Q: What does r2SCAN+rVV10 on rev-vdW-DF2 geometries give for an ordered monolayer of the thiol C18H38S (R-SH → RS* + H*, R = octadecyl, H* on a surface anion) on uncovered (0001) surface of the hexagonal phase of La2O3 (remark: this kind of calculation missed its lab check; at one density or more, includes a rearrangement of the surface)?
A: The surface coverage that minimizes the energy per molecule (out of 2.99, 3.74 and 4.99) is 3.74 molecules/nm².

Task: estimate the HSE06 on r2SCAN geometries result for a Ga atom (bonded to 4 O at 1.83 to 1.88 Å) in amorphous Ga-Zn oxide (Ga:Zn = 5:1) (defect-free, quenched sample 3) (remark: such values missed their lab check; a learned potential made the glass).
Answer: C_Q (e²qQ/h) of ⁷¹Ga 12.1 MHz

Q: What does harmonic transition-state theory on rev-vdW-DF2 give for the reaction H2* → 2 H* on Al-terminated Al3Ta(110) precovered with 21.5 H per nm² (cell cross-section 1.4 nm^2) (remark: this method missed its lab check on clean surfaces' barriers; the barrier may be too high, as the path starts above the reactants' lowest state; the layer rearranges into a higher form than its reference, and a lower one may exist; the layer is metastable)?
A: The decadic logarithm of the forward rate coefficient in s⁻¹ at 200 °C is -3.3, the decadic logarithm of the forward rate coefficient in s⁻¹ at 300 °C is -0.9, the decadic logarithm of the forward rate coefficient in s⁻¹ at 400 °C is 0.7 and the base-10 logarithm of the reaction probability per incident gas molecule at 300 °C, if not blocked by the layer is -13.0.

Task: estimate the r2SCAN result for Al-site Ru in magnesium aluminate spinel.
Answer: shortest Ru–O bond length, q = -1 2.13 Å and off-center displacement of Ru (charge state -1) 0.00 Å

Q: What does harmonic transition-state theory on rev-vdW-DF2 give for AlH2(dmap)* → AlH2* + dmap* on the Al-terminated NiAl(100) surface (dmap: 1-dimethylamino-2-propoxide) (remark: this method missed its lab check on barriers; only an estimate, as no saddle converged)?
A: The decadic logarithm of the forward rate coefficient in s⁻¹ at 200 °C is -3.0, the decadic logarithm of the forward rate coefficient in s⁻¹ at 300 °C is -0.1, the decadic logarithm of the forward rate coefficient in s⁻¹ at 400 °C is 2.0, the log₁₀(k_−1/s⁻¹), reverse step, per site with θ = 1 for each reacting adsorbate, T = 300 °C is 2.0 and the log₁₀ of the surface reaction probability per collision from the gas phase at 300 °C is 0.0.

Task: estimate the PBEsol (partly with r2SCAN force constants) + T-matrix and Boltzmann transport result for W at a substitutional site in diamond (carbon) (charge state +2, off-center W, free-carrier scattering neglected, defect concentration 1×10²⁰ cm⁻³) (remark: the same calculation in r2SCAN missed its lab check on dopants that give free carriers; from a small supercell, whose images affect the defect strongly).
Answer: thermal conductivity (lattice part, 200 K) 423 W/(m K), thermal conductivity (lattice part, 400 K) 318 W/(m K) and thermal conductivity (lattice part, 600 K) 304 W/(m K)

Task: estimate the rev-vdW-DF2 result for dissociation of adsorbed SiHCl3 into SiHCl2* and Cl* on Ni-terminated δ-Ni2Si(100) (lattice parameters b < a < c) bearing 13.4 Si atoms per nm² (cell cross-section 1.05 nm^2) (remark: this method missed its lab check on clean surfaces' barriers).
Answer: energy barrier for the surface reaction from the adsorbed initial state 0.49 eV and transition-state energy relative to the gas-phase reactant 0.02 eV

Task: estimate the transition-state theory on r2SCAN+rVV10 result for the reaction Si-Si + HCl → Si-Cl + H-Si of one molecule with one Si-Si bond in amorphous SiOₓ with x = 1.5 (modelled as Si44O66) (at one 2.31 Å bond picked as typical, with the attacked Si bonded to 1 O and 3 Si, and the leaving Si to 3 O and 1 Si at angles of 105°, 111° and 116° to the bond) (remark: not checked against measurements; the glass is a bond-switching model; other bonds change too; may be several orders of magnitude too high; no tunnelling or back reaction).
Answer: log10 of the reaction rate constant k in s⁻¹ at 25 °C, starting from the molecular precursor state beside the bond -16.9 and log10(r/s⁻¹) for the per-bond rate r at 25 °C and an equilibrium gas pressure of 1 bar -19.3

Task: estimate the HSE06 result for Ga-site Mg next to Ga-site Mg in β-gallium oxide (charge +1, spin 3/2, on the Ga site with 6 O at a mean 2.00 Å and the Ga site with 6 O at a mean 2.00 Å, about C1 symmetry, nucleus: Ga with 4 O at 1.80 to 1.91 Å, 1.91 Å from the atom with the most spin) (remark: the isotropic part lacks core polarization).
Answer: Fermi contact term for ⁶⁹Ga -26.8 MHz and Ga-69 dipolar hyperfine constant A_dip (A∥ = A_iso + 2A_dip) 0.73 MHz

Task: estimate the r2SCAN-D4/SMD//B3LYP-D4 result for the aqueous cleavage of the Hf-O bond of Hf(OH)F2-OHf(OH)3 (a cluster model of HfO2) by HF with H3O⁺ (3 further explicit waters, etchant at 1 mol/L, its parts already together, a path on which the metal first binds the new group) (remark: this method missed its lab check; the metal has fewer neighbors than in many solids, so may react far more easily than its film; the metal may hold too few waters; ωB97M-V's barriers on metals are below measured ones; forms with a further bridge, which can be much lower, were left out).
Answer: Gibbs free energy of activation ΔG‡ at 25 °C for the greatest climb from the reactants or any previously reached minimum 57.4 kJ mol⁻¹ and log10 of the reaction rate per bond in 1/s from the Eyring equation at 25 °C with the preassociated etchant complex at 1 M 2.7

Task: estimate the HSE06 ΔSCF on r2SCAN+rVV10 geometries result for a Cl atom (bonded to Ta; Cl-Ta 2.24 Å) of intact adsorbed TaCl5 on β-Si3N4(0001) with 6.0 F and 6.0 NH per nm² (coverage 0.67 per nm²) (remark: its lab check passed, but had no case like this).
Answer: Cl 2p3/2 binding energy (referenced to the vacuum level of the adsorbate-free surface, calibrated to one measured line) 205.61 eV

Task: estimate the r2SCAN result for an O atom (bonded to 3 Ga; 3.62 Å from the defect) at interstitial H (charge +1; as a hydroxyl; nearest metals Ga at 2.3 Å, In at 2.4 Å, Ga at 2.5 Å, In at 2.7 Å and Ga at 2.8 Å) in a-InGaO (In:Ga = 1:5) (remark: not checked against measurements; a learned potential made the glass; without the cell's charged background, about 0.2 eV higher per unit of positive charge; with the core hole its sign may differ).
Answer: initial-state O 1s core-level shift (CLS) from the mean O binding energy in the defect-free film 0.11 eV and defect-induced initial-state shift in the O 1s binding energy of the same atom 0.23 eV

Task: estimate the r2SCAN ΔSCF result for an O atom (of a hydroxyl; neighbours In at 2.13 Å (which has 6 O), In at 2.24 Å (6 O); H at 0.975 Å; 0.98 Å from the defect) at interstitial H (charge +1; as a hydroxyl; nearest metals In at 2.6 Å, In at 2.6 Å, In at 2.8 Å, Zn at 2.9 Å and Zn at 3.1 Å) in a-InZnO (In:Zn = 1:1) (remark: a learned potential made the glass; without the cell's charged background, about 0.2 eV higher per unit of positive charge).
Answer: O 1s core-level binding energy shift relative to the O average in the defect-free film 1.49 eV

Q: What does transition-state theory with Eckart tunneling on ωB97M-V//ωB97X-D3(BJ) give for the gas-phase oxidative addition of H2O to Mo(CH2CHCHCH2)2 to form MoH(CH2CHCHCH2)2(OH) (remark: this method missed its lab check on rates; needs a change of spin, so may be far slower; another path, which needs no crossing of spins, may set the rate; may be far slower at low pressure)?
A: The log10(k∞/cm³ molecule⁻¹ s⁻¹) at 100 °C on the singlet surface is -23.5, the log10(k∞/cm³ molecule⁻¹ s⁻¹) at 200 °C on the singlet surface is -21.7, the log10(k∞/cm³ molecule⁻¹ s⁻¹) at 300 °C on the singlet surface is -20.4 and the log10(k∞/cm³ molecule⁻¹ s⁻¹) at 400 °C on the singlet surface is -19.5.

Task: estimate the RPBE on rescaled r2SCAN geometries result for a free-standing 2.29 nm thick (100) film of ZrN in Fm-3m (10 atomic layers, 300 K, current along [001]) (remark: not checked against measurements).
Answer: ballistic conductance per unit width at E − EF = -0.2 eV 26.7 G₀/nm, ballistic conductance per unit width at E − EF = -0.1 eV 27.2 G₀/nm, ballistic conductance per unit width at E − EF = +0.1 eV 29.0 G₀/nm and ballistic conductance per unit width at E − EF = +0.2 eV 29.1 G₀/nm

Task: estimate the r2SCAN result for P on In's site next to P on In's site in zinc-blende InP in F-43m (charge -2, C1 symmetry, local vibrational mode: the 8th highest of 10 found about its light atoms, mostly of atoms other than the defect's P and P, in a phonon gap) (remark: further local modes may be missing).
Answer: fraction of the mode's kinetic energy on one P atom 2.17 Å from the defect P atom 0.35, kinetic energy distribution (KED) fraction for one phosphorus atom in the vicinity of the defect 0.11, fraction of the mode's kinetic energy on one P atom 2.25 Å from the defect P atom 0.10, fraction of the mode's kinetic energy on one P atom 2.22 Å from the defect P atom 0.07, modal KE fraction on the other defect P 0.06 and kinetic energy distribution (KED) fraction for one of the two P atoms in the defect 0.04

Q: What does r2SCAN give for a Zn atom (bonded to 4 O; 3.92 Å from the defect) at an O vacancy (charge 0; the missing O was bonded to 4 Zn; nearest metals Zn at 1.6 Å, Zn at 1.8 Å, Zn at 1.9 Å, Zn at 2.1 Å and Zn at 3.5 Å) in a-InZnO (In:Zn = 1:3) (remark: not checked against measurements; a learned potential made the glass; with the core hole its sign may differ)?
A: The initial-state Zn 1s core-level shift (CLS) from the mean Zn binding energy in the defect-free film is -0.30 eV and the defect-induced initial-state shift in the Zn 1s binding energy of the same atom is 0.02 eV.

Task: estimate the HSE06 + transition-state theory with r2SCAN prefactors result for H_i in a-In-Ga-Zn-O (In:Ga:Zn = 1:4:1) (averaged over sites) (remark: a learned potential made the glass; not checked against measurements; in r2SCAN it would probably ionise first at some sites; a larger cell would probably lower r2SCAN's barrier at some sites).
Answer: log10(k/s⁻¹) for the lowest-barrier M–H → hydroxyl conversion at 100 °C, q = -1 -2.5 and log10(k/s⁻¹) for the lowest-barrier M–H → hydroxyl conversion at 250 °C, q = -1 2.0

Q: What does RPBE ΔSCF on r2SCAN+rVV10 geometries give for a C atom (in C3H7O; bonded to H, O and 2 C) of reacted iPrOH (split into C3H7O (on Ta) and H (on Ta)) on bare θ-TaN(0001), ending in Ta (coverage 1.12 per nm²) (remark: its lab check passed, but had no case like this; the surface is metastable, as it has a lower form; other products may be lower)?
A: The BE(C 1s) relative to the Fermi edge with single-line experimental calibration is 286.51 eV.

Q: What does HSE06 on r2SCAN geometries give for an O atom (bonded to 4 Zn; 3.93 Å from the defect) at an O vacancy (charge +2; the missing O was bonded to 1 Ga and 3 Zn; nearest metals Zn at 2.3 Å, Zn at 2.8 Å, Zn at 3.3 Å, Zn at 3.3 Å and Zn at 3.6 Å) in a-GaZnO (Ga:Zn = 1:2) (remark: such values missed their lab check; a learned potential made the glass; includes a lasting rearrangement of the glass)?
A: The ¹⁷O QCC (C_Q) is 3.90 MHz.

Q: What does r2SCAN on HSE06 geometries give for Al-site Ge next to O-site N in corundum (alumina) (charge +1, spin 1/2, about C1 symmetry, nucleus: O with 4 Al at 1.85 to 1.99 Å, 2.73 Å from the atom with the most spin) (remark: in a test radical the isotropic part was over 25% off the all-electron value)?
A: The ¹⁷O isotropic hyperfine coupling constant is -2.08 MHz and the ¹⁷O dipolar hyperfine coupling T (A∥ = a_iso + 2T) is -2.80 MHz.

Task: estimate the HSE06 on r2SCAN geometries result for an O atom (bonded to 2 Ga and 1 Zn; to 2 Ga without the defect; 3.46 Å from the defect) at an O vacancy holding one H (charge -1; as H on metal; the missing O was bonded to 2 Ga and 1 Zn; nearest metals Ga at 1.8 Å, Ga at 1.9 Å, Ga at 3.1 Å, Ga at 3.1 Å and Zn at 3.3 Å) in a-GaZnO (Ga:Zn = 2:1) (remark: such values missed their lab check; a learned potential made the glass; metals trap two of the electrons).
Answer: ¹⁷O QCC (C_Q) 5.94 MHz

Task: estimate the r2SCAN+rVV10 result for the band of the bend of CH bonded to two C and Ru (mixed with the C-C stretch of CH bonded to two C and Ru; the highest in wavenumber of 6 such; 2 modes per cell) at the reacting site after the step RuCp2 → Ru(C5H5)* + C5H5* on clean Mo(110) (supercell cross-section 1.1 nm²) (remark: the product may have lower forms).
Answer: band composition (share of the assigned motion) 59 %

Q: What does PBEsol give for an ordered alloy with Os on 1 of 16 Cu sites in Cu in Fm-3m (neutral Cu15Os cell of symmetry Im-3m, in tension along [110], other stresses relaxed)?
A: The true axial stress σt under 8.1% tensile strain is 5.28 GPa, the true axial stress σt under 8.8% tensile strain is 5.02 GPa and the true axial stress σt under 10% tensile strain is 4.07 GPa.

Task: estimate the RPBE//rev-vdW-DF2 result for the reaction Rh(EtCp)(cod)* → Rh(cod)* + (EtCp)* on Rh(211) precovered with 7.9 NH per nm² (1.78 nm² cell, cod: 1,5-cyclooctadiene) (remark: any barrier to entering the layer is left out; only an estimate, as no saddle converged).
Answer: transition-state energy relative to the gas-phase reactant 3.27 eV

Q: What does HSE06 ΔSCF give for an As atom (bonded to 1 As at 2.49 Å, 1 Ga at 2.53 Å and 2 In at 2.67 Å; 2.4 Å from the defect's centre; 6.9 Å into the In0.5Ga0.5As from the interface) at a Ga vacancy (charge +1; 8.4 Å into the In0.5Ga0.5As from the interface) in a stack of Al2O3/In0.5Ga0.5As(001) stack (As-terminated substrate) (remark: atoms' shifts narrowly missed their lab check; one small model of the interface; the alloy is an ordered stand-in; atoms move off their sites)?
A: The ΔEB(As 3d) relative to the same atom in the defect-free system is 0.56 eV.

Task: estimate the HSE06 on r2SCAN+rVV10 geometries result for the antipolar Pbca phase of Hf0.5Zr0.5O2 with Y substituted on 12.5% of the cation sites and 3.12% of the O sites vacant for charge compensation (epitaxially strained to the (111) plane of the polar phase at +2% biaxial strain, in its own lowest-energy orientation, single Hf14Zr14Y4O62 SQS) (remark: not checked against measurements; the polar phase is strongly distorted).
Answer: HOMO offset relative to the polar Pca2_1 film, with levels aligned at the anions -0.10 eV and E_CBM − E_CBM(polar Pca21 film), aligned at the anions 0.01 eV

Task: estimate the binary-encounter-Bethe (BEB) theory on G0W0 levels//ωB97X-D3(BJ) result for gaseous [AlI3]2 (name: aluminium triiodide dimer) (remark: not checked against measurements).
Answer: electron-impact ionization rate constant (Maxwellian EEDF, Te = 2 eV) 1.9e-15 m³/s, electron-impact ionization rate constant (Maxwellian EEDF, Te = 3 eV) 1.4e-14 m³/s, electron-impact ionization rate constant (Maxwellian EEDF, Te = 5 eV) 8e-14 m³/s and electron-impact ionization rate constant (Maxwellian EEDF, Te = 10 eV) 3.5e-13 m³/s

Q: What does PBEsol on rescaled r2SCAN geometries give for a pair of substitutional Ti and S atoms on the Ru sublattice of Ru (ruthenium) in P63/mmc (separated by 2.62 Å in a supercell with 96 lattice sites, nominal site-to-site distance 2.65 Å, 1 host atom adjacent to both) (remark: the same calculation in r2SCAN missed its lab check on indium's pairs in Cu and Ag)?
A: The binding energy (positive for attraction) is 0.288 eV.

Q: What does r2SCAN on r2SCAN+rVV10 geometries give for a surface O atom (bonded to H and Si, and to Al of the adsorbate; 3.4 Å below the adsorbate-free surface's top heavy atom) beside intact adsorbed AlHMe2 on (101) surface of α-cristobalite SiO2 bearing 2.4 trimethylsiloxy and 2.4 OH groups per square nanometer (θ = 0.61 nm⁻²) (remark: one of several forms of this termination)?
A: The ground-state partial charge on O from Bader analysis is -1.53 e and the QTAIM charge of O in the presence of the core hole, including the hole's charge is -1.06 e.

Q: What does HSE06 ΔSCF on r2SCAN geometries give for Sb at a substitutional site next to Si at a substitutional site in diamond-cubic germanium in Fd-3m (at the measured lattice, charge +1, atom: Sb with 1 Si at 2.58 Å and 3 Ge at 2.63 Å, part of the defect) (remark: such values missed their lab check, which had only other elements; one k-point can split like atoms by about 0.3 eV)?
A: The Sb 3d binding energy minus that of antimony substituting for germanium in charge state +1 is 0.04 eV.

Q: What does HSE06 on r2SCAN+rVV10 geometries give for antipolar orthorhombic (Pbca) HfO2 with Sc on 6.25% of the cation sites and H on 3.12% of the anion sites (stress-free, one quasi-random Hf30Sc2O62H2 cell) (remark: not checked against measurements)?
A: The energy of the highest filled state with respect to the polar Pca2_1 phase's, with the anions as the alignment reference is -0.08 eV and the conduction band edge relative to that of the polar Pca21 phase, with levels aligned at the anions is -0.16 eV.